Relaxed structures from a DFT study of Ge on Y's site next to a vacancy of O in Y2O3 (Ia-3)

They can include metastable forms and reference structures, such as a clean host or a free molecule. Learned potentials proposed many of the starting structures, and made any amorphous part.

A periodic cell (GeO95Y63, charge +3), relaxed in HSE06:
159
Lattice="0 -10.5872 -10.5872 10.5872 0 10.5872 -10.5872 -10.5872 0" pbc="T T T"
O -1.597 -11.853 -9.429
O -4.14 -14.3 -9.321
O -6.578 -17.031 -8.972
Y -7.97 -18.548 -8.043
Y -4.968 -15.877 -7.938
Y -2.66 -13.242 -7.942
Y -0.354 -10.59 -7.939
O -6.571 -14.713 -6.891
O -4.024 -11.749 -6.896
O 1.3 -9.429 -6.892
O -6.285 -20.258 -6.755
O -4.2 -17.532 -6.563
O -1.159 -12.2 -6.576
O -8.944 -17.173 -6.469
O -3.698 -14.626 -6.452
O -1.592 -9.319 -6.456
Y -0.004 -7.922 -5.661
Y -5.301 -13.23 -5.634
Y -2.656 -16.221 -5.286
Y -7.939 -15.53 -5.291
Y -2.649 -10.933 -5.298
Y 2.57 -10.153 -5.23
Y -0.002 -13.24 -4.981
Y -5.232 -18.527 -4.903
O 1.736 -11.882 -4.293
O -6.883 -17.172 -4.153
O -1.595 -14.615 -4.159
O -3.679 -19.901 -4.108
O -3.689 -9.326 -4.117
O -1.17 -17.48 -4.025
O -6.458 -14.272 -3.998
O -4.128 -12.189 -4.015
O 1.178 -8.992 -4.033
O -1.143 -6.917 -4.02
O -4.043 -17.061 -3.693
O -9.317 -14.711 -3.671
O 1.287 -14.716 -3.728
O -1.221 -11.76 -3.712
O 4.026 -9.412 -3.746
Y -0.332 -15.881 -2.659
Y -2.626 -13.235 -2.671
Y -2.632 -18.526 -2.623
Y -5.646 -15.868 -2.643
Y -7.95 -13.223 -2.617
Y 2.672 -13.243 -2.65
Y -4.952 -10.588 -2.639
Y 0.338 -10.585 -2.632
Y 5.644 -10.588 -2.627
Y -2.648 -7.949 -2.641
Y 2.655 -7.923 -2.625
Y -0.342 -5.298 -2.641
O -1.276 -20.011 -1.598
O 1.271 -17.031 -1.605
O -4.032 -14.697 -1.597
O 4.023 -11.739 -1.622
O -1.264 -9.468 -1.599
O 1.272 -6.466 -1.602
O -6.546 -11.742 -1.474
O -1.156 -14.283 -1.282
O -9.431 -12.172 -1.252
O 1.162 -12.196 -1.32
O 6.438 -8.978 -1.264
O 4.131 -6.891 -1.265
O -1.162 -3.699 -1.264
O -1.604 -17.143 -1.159
O 3.69 -14.605 -1.178
O -3.666 -11.875 -1.169
O 6.895 -11.853 -1.164
O 1.598 -9.318 -1.169
O -4.118 -9.006 -1.226
O -1.6 -6.581 -1.155
O -6.877 -14.59 -1.101
Y -0.006 -18.527 -0.353
Y -5.228 -13.238 -0.355
Y 5.297 -13.237 -0.342
Y -0.013 -7.948 -0.335
Y 2.644 -16.212 -0.012
Y -2.636 -15.543 -0.015
Y 2.652 -10.929 0
Y -7.946 -10.842 0.02
Y -2.644 -10.271 -0.026
Y 7.937 -10.236 0.007
Y 2.652 -5.665 -0.01
Y -2.655 -4.975 0.007
Y 0.015 -13.237 0.324
Y -5.343 -7.928 0.318
Y -0.036 -2.631 0.321
Y 5.294 -7.944 0.357
O -6.965 -9.193 1.039
O 1.615 -4.023 1.137
O 1.595 -14.611 1.152
O -1.616 -11.868 1.152
O 3.68 -9.306 1.157
O -3.696 -6.625 1.173
O 6.889 -6.544 1.17
O 1.168 -17.502 1.271
O -4.154 -14.265 1.279
O 4.13 -12.188 1.264
O -1.245 -8.996 1.275
O 9.435 -8.981 1.275
O 1.139 -6.899 1.272
O -1.28 -14.713 1.604
O 1.253 -11.741 1.586
O 6.562 -9.417 1.61
O 4.01 -6.423 1.636
O -1.269 -4.14 1.597
O 1.308 -1.173 1.621
O -6.287 -11.864 1.681
O -4.2 -9.625 1.727
Y 2.564 -2.747 2.526
Y -2.619 -13.254 2.589
Y 2.646 -13.226 2.648
Ge -5.379 -10.624 2.617
Y -0.361 -10.587 2.647
Y 7.942 -7.942 2.646
Y 0.309 -5.326 2.638
Y 5.644 -5.308 2.633
Y 0.36 -15.877 2.651
Y 4.945 -10.588 2.651
Y 2.639 -7.95 2.659
Y -2.665 -7.938 2.687
O -4.296 -11.683 3.635
O 1.251 -9.428 3.688
O -1.31 -6.469 3.679
O 9.334 -6.455 3.69
O 4.048 -3.945 3.695
O 1.144 -14.273 4.027
O -1.251 -12.184 4.021
O 4.126 -8.979 4.028
O 6.452 -6.877 4.027
O 1.195 -3.659 3.964
O 3.684 -11.855 4.133
O -1.624 -9.32 4.144
O 1.585 -6.54 4.136
O 6.949 -4.017 4.146
Y -0.001 -7.944 4.96
Y 5.457 -2.786 5.018
Y -2.638 -10.906 5.329
Y 2.644 -10.245 5.297
Y 7.973 -5.671 5.312
Y 2.654 -4.938 5.288
Y -0.005 -13.235 5.644
Y 5.295 -7.948 5.64
O 3.695 -6.552 6.436
O 1.605 -11.86 6.468
O 8.98 -4.027 6.461
O 4.172 -3.687 6.544
O 6.478 -1.6 6.546
O 1.157 -8.975 6.562
O -1.278 -11.728 6.887
O 4.022 -9.438 6.914
O 6.576 -6.463 6.905
Y 0.346 -10.581 7.941
Y 2.641 -7.932 7.929
Y 4.964 -5.306 7.947
Y 7.96 -2.65 7.966
O 6.571 -4.136 8.983
O 4.14 -6.885 9.309
O 1.591 -9.313 9.418

A periodic cell (GeO95Y63, charge +1), relaxed in HSE06:
159
Lattice="0 -10.5872 -10.5872 10.5872 0 10.5872 -10.5872 -10.5872 0" pbc="T T T"
O -1.58 -11.852 -9.421
O -4.135 -14.276 -9.32
O -6.588 -17.004 -8.966
Y -8.035 -18.494 -8.093
Y -4.961 -15.869 -7.947
Y -2.64 -13.233 -7.943
Y -0.32 -10.596 -7.941
O -6.565 -14.709 -6.891
O -4.018 -11.748 -6.899
O 1.375 -9.431 -6.894
O -4.219 -17.535 -6.556
O -1.148 -12.19 -6.566
O -8.955 -17.152 -6.471
O -3.689 -14.625 -6.456
O -1.554 -9.323 -6.452
Y -5.295 -13.227 -5.639
Y 0.026 -7.936 -5.631
Y -2.635 -16.217 -5.297
Y -7.938 -15.521 -5.291
Y -2.642 -10.929 -5.294
Y 2.581 -10.379 -5.258
Y -0.013 -13.247 -4.948
Y -5.204 -18.457 -4.841
O -3.666 -19.888 -4.119
O -6.884 -17.151 -4.14
O -1.614 -14.622 -4.143
O 1.539 -11.858 -4.083
O -3.686 -9.317 -4.131
O -1.168 -17.482 -4.026
O -6.454 -14.267 -4.007
O -4.142 -12.188 -4.025
O 1.147 -9.011 -4.011
O -1.145 -6.9 -4.024
O 4.041 -9.428 -3.864
O -4.028 -17.038 -3.67
O -9.313 -14.71 -3.679
O 1.266 -14.724 -3.692
O -1.289 -11.755 -3.687
Y -2.657 -13.237 -2.653
Y 5.64 -10.596 -2.664
Y 2.629 -7.944 -2.659
Y -2.62 -18.537 -2.619
Y -0.345 -15.881 -2.647
Y -5.658 -15.845 -2.611
Y -7.942 -13.214 -2.622
Y 2.641 -13.243 -2.643
Y -4.952 -10.584 -2.647
Y 0.314 -10.595 -2.616
Y -2.647 -7.938 -2.644
Y -0.342 -5.289 -2.644
O -1.278 -20.019 -1.599
O 1.269 -17.036 -1.603
O -4.04 -14.7 -1.585
O 4.016 -11.723 -1.631
O -1.288 -9.431 -1.584
O 1.276 -6.466 -1.615
O -6.553 -11.735 -1.537
O -1.165 -14.281 -1.274
O -9.421 -12.18 -1.26
O 1.158 -12.198 -1.257
O -4.141 -8.984 -1.258
O 6.441 -8.989 -1.282
O 4.13 -6.905 -1.283
O -1.156 -3.684 -1.263
O -1.602 -17.152 -1.158
O 3.688 -14.593 -1.156
O -3.683 -11.864 -1.169
O 6.894 -11.85 -1.176
O 1.603 -9.316 -1.16
O -1.602 -6.562 -1.156
O -6.884 -14.582 -1.112
Y -0.003 -18.538 -0.364
Y 5.298 -13.228 -0.351
Y -5.263 -13.189 -0.302
Y -0.013 -7.941 -0.338
Y 2.645 -16.198 -0.022
Y -2.651 -15.54 -0.001
Y -7.915 -10.862 0.031
Y 2.643 -10.934 0.003
Y -2.673 -10.26 -0.003
Y 7.942 -10.251 0.006
Y 2.648 -5.643 0.012
Y -2.644 -4.953 0.006
Y -0.007 -13.232 0.345
Y -5.342 -7.94 0.326
Y 5.293 -7.948 0.346
Y 0.029 -2.645 0.35
O -7.08 -9.094 0.951
O 1.593 -14.606 1.161
O -1.615 -11.859 1.151
O 3.689 -9.321 1.161
O -3.701 -6.594 1.176
O 6.91 -6.577 1.156
O 1.631 -4.016 1.175
O 1.125 -17.464 1.264
O -4.152 -14.293 1.27
O 4.133 -12.191 1.263
O -1.222 -8.982 1.278
O 9.455 -8.992 1.274
O 1.151 -6.899 1.268
O -6.194 -11.884 1.478
O -1.289 -14.715 1.608
O 1.258 -11.741 1.61
O -4.147 -9.578 1.642
O 6.574 -9.434 1.604
O 4.026 -6.467 1.599
O -1.265 -4.134 1.604
O 1.321 -1.155 1.612
Y -2.676 -13.238 2.62
Y 2.646 -13.224 2.645
Y -0.367 -10.591 2.644
Y 4.948 -10.586 2.648
Y 2.642 -7.944 2.647
Y 7.959 -7.946 2.648
Y 0.349 -5.286 2.643
Y 0.332 -15.85 2.661
Ge -5.424 -10.573 2.692
Y -2.681 -7.959 2.665
Y 5.646 -5.316 2.651
Y 2.68 -2.612 2.705
O -4.144 -11.688 3.572
O 1.253 -9.431 3.683
O -1.312 -6.464 3.675
O 9.332 -6.455 3.694
O 4.03 -4.17 3.671
O 1.153 -14.263 4.03
O -1.217 -12.191 4.021
O 4.13 -8.98 4.024
O 6.47 -6.91 4.025
O 1.161 -3.682 4.016
O 3.689 -11.852 4.132
O -1.627 -9.322 4.136
O 1.585 -6.563 4.134
O 6.906 -4.012 4.128
O 3.519 -1.477 4.375
Y -0.007 -7.945 4.943
Y 5.256 -2.665 4.958
Y -2.663 -10.93 5.289
Y 2.642 -10.237 5.291
Y 7.948 -5.638 5.292
Y 2.646 -4.952 5.289
Y -0.007 -13.226 5.643
Y 5.295 -7.942 5.638
O 3.69 -6.571 6.445
O 1.605 -11.854 6.458
O 8.988 -4.022 6.456
O 6.456 -1.594 6.534
O 1.155 -8.976 6.555
O 4.137 -3.71 6.576
O -1.284 -11.732 6.882
O 4.021 -9.436 6.903
O 6.572 -6.452 6.896
Y 0.349 -10.59 7.939
Y 2.647 -7.941 7.939
Y 4.96 -5.294 7.934
Y 7.946 -2.649 7.939
O 6.569 -4.13 8.985
O 4.136 -6.868 9.308
O 1.573 -9.327 9.395

A periodic cell (GeO95Y63, charge -1), relaxed in HSE06:
159
Lattice="0 -10.5872 -10.5872 10.5872 0 10.5872 -10.5872 -10.5872 0" pbc="T T T"
O -1.619 -11.859 -9.421
O -4.141 -14.269 -9.322
O -6.586 -17.023 -8.957
Y -7.999 -18.566 -8.081
Y -4.953 -15.871 -7.943
Y -2.647 -13.234 -7.94
Y -0.347 -10.6 -7.942
O -6.567 -14.705 -6.908
O -4.023 -11.737 -6.898
O 1.324 -9.443 -6.899
O -1.162 -12.189 -6.556
O -4.162 -17.395 -6.541
O -8.982 -17.163 -6.483
O -3.68 -14.587 -6.442
O -1.586 -9.314 -6.445
Y -5.296 -13.23 -5.64
Y 0.019 -7.942 -5.639
Y -2.628 -16.198 -5.278
Y -7.932 -15.558 -5.315
Y -2.647 -10.931 -5.289
Y 2.609 -10.367 -5.3
Y -5.133 -18.574 -4.943
Y -0.006 -13.246 -4.947
O -6.874 -17.19 -4.178
O -1.599 -14.605 -4.116
O 1.543 -11.85 -4.08
O -3.682 -9.311 -4.128
O -3.603 -19.901 -3.993
O -1.137 -17.467 -3.994
O -6.452 -14.298 -4.047
O -4.138 -12.192 -4.025
O 1.147 -9.009 -4.022
O -1.162 -6.905 -4.028
O 4.063 -9.463 -3.839
O -4.006 -17.077 -3.696
O -9.327 -14.739 -3.717
O 1.273 -14.714 -3.675
O -1.292 -11.745 -3.682
Y -5.649 -15.907 -2.672
Y -7.95 -13.245 -2.662
Y 2.654 -7.96 -2.692
Y -0.349 -5.296 -2.653
Y -2.615 -18.514 -2.59
Y -0.329 -15.873 -2.624
Y -2.657 -13.234 -2.636
Y 2.647 -13.232 -2.648
Y -4.945 -10.594 -2.64
Y 0.321 -10.593 -2.625
Y 5.656 -10.59 -2.644
Y -2.655 -7.94 -2.637
O -6.56 -11.759 -1.668
O -1.273 -20.025 -1.585
O 1.288 -17.043 -1.598
O -4.015 -14.766 -1.636
O 4.019 -11.727 -1.613
O -1.296 -9.44 -1.575
O 1.269 -6.483 -1.634
O -1.159 -14.266 -1.258
O -9.438 -12.219 -1.286
O 1.159 -12.195 -1.253
O 4.131 -6.939 -1.297
O -1.175 -3.698 -1.277
O -6.915 -14.663 -1.221
O 3.683 -14.595 -1.152
O -3.687 -11.861 -1.155
O 6.897 -11.856 -1.169
O 1.605 -9.323 -1.167
O -4.144 -8.986 -1.238
O 6.451 -8.983 -1.24
O -1.603 -6.57 -1.158
O -1.568 -17.143 -1.124
Y 0.022 -18.557 -0.354
Y -5.336 -13.256 -0.363
Y 5.297 -13.231 -0.352
Y -0.013 -7.953 -0.337
Y 2.652 -16.216 -0.005
Y -2.647 -15.531 0.003
Y -7.905 -10.969 0.037
Y 2.646 -10.933 0.001
Y -2.686 -10.245 0.029
Y 7.94 -10.244 0.01
Y 2.634 -5.649 -0.017
Y -2.66 -4.966 0.008
Y 5.292 -7.941 0.348
Y 0.002 -2.657 0.341
Y -0.008 -13.224 0.359
Y -5.352 -7.965 0.364
O -7.117 -9.125 0.905
O -6.653 -12.45 1.093
O 1.555 -4.066 1.143
O 1.598 -14.607 1.156
O -4.131 -14.295 1.245
O -1.609 -11.841 1.158
O 3.695 -9.322 1.157
O -3.698 -6.586 1.19
O 6.908 -6.573 1.155
O 1.136 -17.471 1.265
O 4.135 -12.192 1.265
O -1.207 -8.985 1.294
O 9.44 -8.986 1.279
O 1.158 -6.93 1.262
O -1.285 -14.697 1.62
O 1.27 -11.74 1.611
O 6.569 -9.428 1.618
O 4.026 -6.45 1.579
O -1.294 -4.144 1.606
O 1.227 -1.163 1.611
O -4.12 -9.475 1.687
Y -2.696 -13.207 2.613
Y 2.647 -13.23 2.647
Y 4.949 -10.586 2.648
Y 2.657 -7.936 2.644
Y 7.947 -7.938 2.648
Y 0.336 -5.3 2.64
Y 5.637 -5.285 2.637
Y 2.664 -2.62 2.64
Y 0.337 -15.868 2.65
Y -0.338 -10.574 2.659
Y -2.677 -7.97 2.758
Ge -4.866 -9.927 3.378
O -4.151 -11.683 3.598
O 1.308 -9.43 3.679
O -1.279 -6.45 3.727
O 9.319 -6.449 3.69
O 4.024 -4.186 3.686
O 1.153 -14.27 4.014
O -1.215 -12.179 4.01
O 4.153 -8.979 4.022
O 6.457 -6.89 4.021
O 1.107 -3.735 4.034
O 3.692 -11.853 4.13
O 1.623 -6.567 4.122
O 6.899 -3.994 4.116
O -1.482 -9.31 4.178
O 3.478 -1.49 4.363
Y 5.23 -2.63 4.933
Y 0.04 -7.923 4.973
Y -2.686 -10.856 5.265
Y 2.657 -10.238 5.295
Y 7.936 -5.631 5.283
Y 2.643 -4.941 5.284
Y -0.025 -13.224 5.623
Y 5.293 -7.933 5.643
O 1.595 -11.863 6.427
O 8.976 -4.027 6.446
O 3.685 -6.568 6.454
O 6.44 -1.58 6.532
O 1.185 -8.984 6.56
O 4.138 -3.699 6.578
O -1.283 -11.746 6.889
O 4.041 -9.424 6.895
O 6.568 -6.448 6.898
Y 0.347 -10.601 7.935
Y 4.948 -5.292 7.937
Y 7.938 -2.641 7.918
Y 2.661 -7.965 7.967
O 6.558 -4.132 8.983
O 4.151 -6.869 9.319
O 1.559 -9.344 9.37

A periodic cell (GeO95Y63, charge +3), relaxed in DD-r2SCAN (26.7% exact exchange):
159
Lattice="0 -10.5661 -10.5661 10.5661 0 10.5661 -10.5661 -10.5661 0" pbc="T T T"
O -1.593 -11.827 -9.412
O -4.131 -14.27 -9.305
O -6.562 -16.998 -8.956
Y -7.948 -18.512 -8.024
Y -4.959 -15.843 -7.925
Y -2.655 -13.213 -7.928
Y -0.351 -10.568 -7.925
O -6.557 -14.684 -6.879
O -4.016 -11.725 -6.884
O 1.301 -9.411 -6.881
O -6.264 -20.221 -6.749
O -4.192 -17.497 -6.555
O -1.155 -12.175 -6.565
O -8.923 -17.14 -6.457
O -3.69 -14.595 -6.442
O -1.587 -9.299 -6.444
Y -5.29 -13.203 -5.623
Y -0.002 -7.906 -5.648
Y -2.652 -16.187 -5.278
Y -7.923 -15.5 -5.281
Y -2.643 -10.909 -5.289
Y 2.569 -10.137 -5.225
Y -0.002 -13.215 -4.975
Y -5.225 -18.494 -4.902
O 1.731 -11.859 -4.283
O -1.593 -14.586 -4.152
O -3.673 -19.86 -4.103
O -6.869 -17.14 -4.148
O -3.68 -9.307 -4.11
O -1.169 -17.445 -4.019
O -6.445 -14.243 -3.991
O -4.121 -12.164 -4.008
O 1.178 -8.975 -4.029
O -1.14 -6.902 -4.014
O -4.037 -17.027 -3.689
O -9.298 -14.68 -3.665
O 1.283 -14.687 -3.722
O -1.219 -11.736 -3.706
O 4.019 -9.396 -3.743
Y -0.331 -15.848 -2.655
Y -2.622 -13.208 -2.666
Y -2.629 -18.487 -2.62
Y -5.632 -15.836 -2.639
Y -7.932 -13.194 -2.613
Y 2.665 -13.218 -2.645
Y -4.944 -10.566 -2.635
Y 0.338 -10.565 -2.632
Y 5.631 -10.564 -2.623
Y -2.641 -7.933 -2.637
Y 2.65 -7.908 -2.622
Y -0.339 -5.286 -2.638
O -1.273 -19.97 -1.596
O 1.269 -16.995 -1.603
O -4.025 -14.666 -1.593
O 4.014 -11.715 -1.621
O -1.261 -9.448 -1.598
O 1.27 -6.454 -1.602
O -6.532 -11.716 -1.473
O -1.155 -14.253 -1.28
O 1.16 -12.172 -1.317
O 6.425 -8.958 -1.263
O 4.123 -6.876 -1.265
O -1.158 -3.69 -1.262
O -1.602 -17.107 -1.158
O 3.684 -14.576 -1.177
O -9.41 -12.145 -1.249
O -3.66 -11.85 -1.167
O 6.882 -11.827 -1.163
O 1.596 -9.3 -1.17
O -4.109 -8.986 -1.225
O -1.596 -6.567 -1.155
O -6.864 -14.558 -1.098
Y -0.006 -18.487 -0.351
Y -5.221 -13.205 -0.348
Y 5.287 -13.209 -0.342
Y -0.012 -7.933 -0.335
Y 2.64 -16.179 -0.012
Y -2.632 -15.512 -0.014
Y 2.647 -10.905 -0.002
Y -7.929 -10.817 0.019
Y -2.639 -10.251 -0.026
Y 7.921 -10.215 0.006
Y 2.645 -5.65 -0.012
Y -2.649 -4.965 0.004
Y 0.013 -13.21 0.321
Y -5.329 -7.912 0.314
Y -0.034 -2.625 0.318
Y 5.283 -7.926 0.354
O -6.941 -9.181 1.044
O 1.593 -14.582 1.148
O -1.614 -11.842 1.15
O 1.612 -4.013 1.134
O 3.672 -9.286 1.153
O -3.687 -6.61 1.168
O 6.875 -6.529 1.168
O 1.169 -17.469 1.269
O -4.147 -14.234 1.278
O 4.122 -12.163 1.259
O -1.241 -8.977 1.27
O 9.416 -8.961 1.272
O 1.137 -6.884 1.268
O -1.277 -14.683 1.601
O 1.25 -11.717 1.582
O 6.549 -9.396 1.606
O 4.002 -6.408 1.632
O -1.266 -4.129 1.592
O 1.307 -1.168 1.617
O -6.265 -11.833 1.678
O -4.193 -9.608 1.725
Y 2.566 -2.737 2.518
Y 0.359 -15.846 2.643
Y -2.616 -13.224 2.586
Y 2.641 -13.199 2.641
Ge -5.362 -10.6 2.607
Y -0.357 -10.566 2.64
Y 4.937 -10.565 2.644
Y 7.926 -7.924 2.64
Y 0.308 -5.312 2.631
Y 5.63 -5.294 2.63
Y -2.66 -7.923 2.677
Y 2.633 -7.933 2.651
O -4.288 -11.652 3.619
O 1.248 -9.408 3.679
O -1.307 -6.455 3.669
O 9.316 -6.441 3.681
O 4.043 -3.936 3.685
O 1.143 -14.245 4.017
O -1.248 -12.158 4.012
O 4.119 -8.959 4.019
O 6.44 -6.861 4.019
O 1.196 -3.649 3.954
O 3.676 -11.83 4.124
O -1.622 -9.301 4.133
O 1.583 -6.525 4.126
O 6.934 -4.005 4.138
Y -0.002 -7.926 4.95
Y 5.443 -2.773 5.009
Y -2.634 -10.88 5.314
Y 2.639 -10.225 5.285
Y 7.957 -5.655 5.3
Y 2.649 -4.929 5.275
Y -0.005 -13.207 5.629
Y 5.286 -7.932 5.626
O 3.689 -6.537 6.422
O 8.962 -4.017 6.447
O 1.602 -11.834 6.454
O 1.155 -8.956 6.547
O 4.163 -3.678 6.529
O 6.464 -1.593 6.531
O -1.275 -11.702 6.872
O 4.014 -9.418 6.899
O 6.564 -6.449 6.89
Y 0.344 -10.558 7.925
Y 2.636 -7.914 7.912
Y 4.957 -5.294 7.929
Y 7.946 -2.641 7.949
O 6.559 -4.126 8.962
O 4.132 -6.872 9.289
O 1.59 -9.292 9.4

A periodic cell (GeO95Y63, charge +1), relaxed in DD-r2SCAN (26.7% exact exchange):
159
Lattice="0 -10.5661 -10.5661 10.5661 0 10.5661 -10.5661 -10.5661 0" pbc="T T T"
O -1.577 -11.829 -9.402
O -4.126 -14.247 -9.302
O -6.574 -16.97 -8.947
Y -8.014 -18.461 -8.072
Y -4.953 -15.835 -7.931
Y -2.635 -13.205 -7.927
Y -0.317 -10.574 -7.924
O -6.552 -14.68 -6.877
O -4.011 -11.724 -6.885
O 1.368 -9.412 -6.881
O -1.146 -12.166 -6.553
O -4.208 -17.495 -6.543
O -8.936 -17.119 -6.458
O -3.682 -14.594 -6.443
O -1.553 -9.305 -6.438
Y -5.285 -13.201 -5.626
Y 0.026 -7.921 -5.618
Y -2.633 -16.184 -5.287
Y -7.923 -15.492 -5.28
Y -2.638 -10.905 -5.283
Y 2.578 -10.36 -5.25
Y -0.013 -13.22 -4.939
Y -5.198 -18.425 -4.838
O -3.66 -19.848 -4.112
O -6.87 -17.118 -4.133
O -1.612 -14.593 -4.134
O 1.535 -11.834 -4.073
O -3.679 -9.299 -4.121
O -1.167 -17.448 -4.019
O -6.442 -14.239 -3.999
O -4.135 -12.163 -4.016
O 1.146 -8.993 -4.005
O -1.143 -6.887 -4.015
O 4.032 -9.409 -3.851
O -4.022 -17.004 -3.664
O -9.295 -14.68 -3.671
O 1.263 -14.695 -3.685
O -1.287 -11.731 -3.679
Y 5.626 -10.574 -2.658
Y 2.625 -7.93 -2.654
Y -2.617 -18.499 -2.615
Y -5.644 -15.814 -2.606
Y -0.343 -15.849 -2.642
Y -7.926 -13.188 -2.616
Y -2.652 -13.211 -2.648
Y 2.636 -13.217 -2.639
Y -4.944 -10.563 -2.641
Y 0.311 -10.574 -2.612
Y -2.642 -7.922 -2.639
Y -0.34 -5.278 -2.638
O -1.277 -19.979 -1.596
O 1.266 -17.003 -1.599
O -4.033 -14.669 -1.58
O 4.008 -11.7 -1.627
O -1.286 -9.413 -1.58
O 1.273 -6.453 -1.611
O -6.54 -11.712 -1.531
O -1.164 -14.252 -1.271
O -9.402 -12.155 -1.257
O 1.155 -12.174 -1.254
O -4.133 -8.966 -1.253
O 6.427 -8.971 -1.28
O 4.121 -6.891 -1.28
O -1.154 -3.675 -1.26
O -1.6 -17.117 -1.156
O 3.68 -14.565 -1.154
O -3.677 -11.84 -1.165
O 6.879 -11.826 -1.174
O 1.599 -9.298 -1.157
O -1.599 -6.549 -1.153
O -6.871 -14.551 -1.107
Y -0.003 -18.5 -0.36
Y -5.253 -13.16 -0.296
Y 5.286 -13.202 -0.348
Y -0.014 -7.925 -0.335
Y 2.638 -16.165 -0.02
Y -2.647 -15.511 -0.001
Y 2.636 -10.911 0.004
Y -7.9 -10.837 0.031
Y -2.669 -10.241 -0.003
Y 7.926 -10.232 0.005
Y 2.643 -5.63 0.011
Y -2.639 -4.945 0.006
Y -0.008 -13.206 0.343
Y -5.332 -7.924 0.324
Y 5.282 -7.933 0.344
Y 0.028 -2.64 0.348
O -7.071 -9.07 0.94
O -1.614 -11.835 1.149
O 1.59 -14.577 1.159
O 3.68 -9.303 1.159
O -3.694 -6.582 1.173
O 6.896 -6.564 1.153
O 1.63 -4.007 1.173
O 1.123 -17.429 1.262
O -4.147 -14.264 1.269
O 4.124 -12.167 1.261
O -1.223 -8.964 1.276
O 9.435 -8.974 1.272
O 1.148 -6.885 1.266
O -6.169 -11.838 1.49
O -1.288 -14.685 1.606
O 1.254 -11.718 1.608
O -4.148 -9.568 1.645
O 6.56 -9.415 1.601
O 4.018 -6.455 1.596
O -1.263 -4.125 1.602
O 1.32 -1.152 1.61
Y -2.673 -13.21 2.614
Y 2.64 -13.199 2.641
Y -0.366 -10.57 2.639
Y 4.939 -10.565 2.643
Y 2.636 -7.928 2.643
Y 7.943 -7.931 2.643
Y 0.346 -5.276 2.638
Y 5.632 -5.307 2.646
Y 0.329 -15.821 2.655
Ge -5.404 -10.546 2.69
Y -2.678 -7.943 2.66
Y 2.676 -2.606 2.699
O -4.145 -11.657 3.558
O 1.249 -9.413 3.675
O -1.31 -6.452 3.667
O 9.314 -6.443 3.687
O 4.023 -4.163 3.662
O 1.15 -14.235 4.022
O -1.218 -12.167 4.012
O 4.121 -8.962 4.016
O 6.457 -6.897 4.018
O 1.159 -3.674 4.007
O 3.681 -11.829 4.125
O -1.626 -9.304 4.127
O 1.581 -6.55 4.126
O 6.893 -4.002 4.12
O 3.506 -1.483 4.374
Y -0.008 -7.929 4.935
Y 5.246 -2.661 4.95
Y -2.662 -10.906 5.277
Y 2.635 -10.218 5.28
Y 7.933 -5.625 5.281
Y 2.64 -4.943 5.278
Y -0.008 -13.199 5.629
Y 5.284 -7.926 5.626
O 1.601 -11.831 6.446
O 3.681 -6.558 6.433
O 8.97 -4.014 6.443
O 1.152 -8.958 6.542
O 6.442 -1.591 6.52
O 4.129 -3.703 6.563
O -1.284 -11.708 6.867
O 4.012 -9.418 6.89
O 6.558 -6.439 6.882
Y 0.344 -10.569 7.923
Y 2.641 -7.926 7.924
Y 4.951 -5.284 7.919
Y 7.929 -2.644 7.923
O 6.556 -4.122 8.967
O 4.128 -6.855 9.29
O 1.568 -9.309 9.376
